a free-standing (101) film of 4 cation layers cut from anatase (I41/amd) TiO2, at +2% biaxial strain, bare | one-shot HSE06 on r2SCAN+rVV10 orbitals and geometries (remark: not checked against measurements) | surface energy (mean of both faces, relative to the equally strained crystal) 0.6 J/m²